DFT results

[r²SCAN on PBEsol geometries] WC (space group P-6m2), randomly placed W vacancies, 11.8 per 100 lattice sites, or 24% of the W sites (remark: some light atoms bonded to each other; not fully relaxed): approximate percentage of the projected density of states at EF on W atoms = 77 %, approximate percentage of the projected density of states at EF on C atoms = 23 %